a-SiO2 (4.1 OH/nm²), band of the torsion of OH bonded to Si (one mode per cell) at the reacting site after the step O-H* + O-MoOCl3* → (O)2MoOCl2* + HCl (earlier: MoOCl4 binds at O-H and loses Cl as HCl), 1.5 nm² cell by rev-vdW-DF2 (remark: such values missed their lab check in r2SCAN+rVV10; one small patch, and a learned potential made the glass; the product may have lower forms; less sure, as it couples to atoms that were held) => harmonic wavenumber 466 cm-1
bare Mo(110), band of the skeletal bend at CH bonded to two C and three Mo (the 5th highest in wavenumber of 5 such; one mode per cell) at the reacting site after the step Pt(MeCp)Me3 → Pt(MeCp)Me2* + Me*, 1.1 nm² cell by PBEsol (remark: such values missed their lab check in r2SCAN+rVV10; other bonds also changed, which the equation doesn't show; the product may have lower forms) => harmonic wavenumber 308 cm-1
β-Si3N4(0001) with 6.0 NH2 and 6.0 NH per nm², band of the C-H stretch of CH2 bonded to C and N (mixed with the symmetric C-H stretch of CH3 bonded to N; the lower in wavenumber of 2 such; 2 modes per cell) at the reacting site before the step N-Hf(NH2)(NEtMe)2* + NH3 → N-Hf(NH2)2(NEtMe)* + HNEtMe (earlier: Hf(NEtMe)4 binds at N-H and loses NEtMe as HNEtMe, then NH3 replaces the grafted group's NEtMe with NH2, releasing HNEtMe), 1.5 nm² cell by PBEsol (remark: such values missed their lab check in r2SCAN+rVV10) => harmonic wavenumber (intensity-weighted mean) 2832 cm-1
hydroxyl-terminated α-Al2O3(0001) (15.3 μ-OH/nm²), band of the bend of OH bonded to two Al (the 5th highest in wavenumber of 7 such; 2 modes per cell) at the reacting site before the step O-H* + (O)2MoF4* → (O)3MoF3* + HF (earlier: MoF6 binds at O-H and loses F as HF, then the grafted group loses F as HF to another O-H), 1.4 nm² cell by PBEsol (remark: such values missed their lab check in r2SCAN+rVV10; less sure, as it couples to atoms that were held) => harmonic wavenumber (intensity-weighted mean) 771 cm-1
HfZrO4 (hafnium zirconate) (space group Pc), complex formed by a C atom occupying an O lattice site and an Al atom occupying a Hf lattice site, polar orthorhombic phase, Hf and Zr in alternate (001) planes, charge +3, at a 3-fold site of O, C1 symmetry, local vibrational mode: the highest of 3 by PBEsol at r2SCAN's lattice (remark: its lab check passed, but had no case like this) => harmonic wavenumber 1348 cm-1
(2×2)-O/Ir(111), 0.25 ML in fcc hollow sites, band of the symmetric C-H stretch of CH3 bonded to Pt (3 modes per cell) at the reacting site after the step Pt(MeCp)Me3 → C9H15Pt* + H* (Pt(MeCp)Me3 dissociates at a C-H bond of the ring's methyl), 1.0 nm² cell by r2SCAN+rVV10 (remark: such values missed their lab check in r2SCAN+rVV10; the product may have lower forms) => harmonic wavenumber (intensity-weighted mean) 3023 cm-1, anharmonic wavenumber (Morse estimate) 2893 cm-1, harmonic wavenumber with D in place of H 2161 cm-1
A-lanthanum sesquioxide, complex formed by an interstitial H atom and a Sr atom occupying a La lattice site, charge 0, C1 symmetry, local vibrational mode: the 2nd highest of 3, a bend or wag of H across its bond to O by PBEsol at r2SCAN's lattice => harmonic wavenumber 1150 cm-1
Ge(111), with one H on each top Ge atom, band of the antisymmetric C-H stretch of CH3 bonded to N (the lower in wavenumber of 2 such; 9 modes per cell) at the reacting site after the step Ge-H* + Hf(NMe2)4 → Ge-Hf(NMe2)3* + HNMe2, 1.2 nm² cell by r2SCAN+rVV10 (remark: the product may have lower forms) => harmonic wavenumber (intensity-weighted mean) 2995 cm-1, anharmonic wavenumber (Morse estimate) 2866 cm-1, harmonic wavenumber with D in place of H 2219 cm-1
hydroxylated monoclinic HfO2(001), with 7.6 bridging OH per nm², band of the Hf-O stretch of OH bonded to three Hf (one mode per cell) at the reacting site after the step O-H* + HfCl4 → O-HfCl3* + HCl, 1.1 nm² cell by r2SCAN+rVV10 (remark: such values missed their lab check in r2SCAN+rVV10; the product may have lower forms; less sure, as it couples to atoms that were held) => harmonic wavenumber 487 cm-1
bare MgO(100) surface, band of the antisymmetric deformation of CH3 bonded to Mg and Si (mixed with the antisymmetric deformation of CH3 bonded to N; antisymmetric deformation of CH3 bonded to Si; 3 modes per cell) at the reacting site after the step SiMe3(NMe2) → SiMe3* + NMe2*, 1.4 nm² cell by HSE06-D3(BJ) (remark: such values missed their lab check in r2SCAN+rVV10; the product may have lower forms) => harmonic wavenumber (intensity-weighted mean) 1456 cm-1
wurtzite GaN (space group P63mc), Be on Ga's site next to P on N's site, charge +1, C1 symmetry, local vibrational mode: the 3rd highest of 8, mainly a stretch of P-Be, in a phonon gap by HSE06 at r2SCAN's lattice (remark: its lab check passed, but had no case like this) => harmonic wavenumber 516 cm-1
baddeleyite (zirconium(IV) oxide), complex formed by a N atom occupying an O lattice site and a Ca atom occupying a Zr lattice site, charge +3, at a 3-fold site of O, C1 symmetry, local vibrational mode: the highest of 3, mainly a stretch of O-N by r2SCAN (remark: its lab check passed, but had no case like this; the structure may be metastable in r2SCAN) => harmonic wavenumber 1381 cm-1, harmonic wavenumber (¹⁵N in place of ¹⁴N at the defect's N) 1355 cm-1, harmonic wavenumber (¹⁸O in place of ¹⁶O at an O 1.24 Å from the defect's N) 1349 cm-1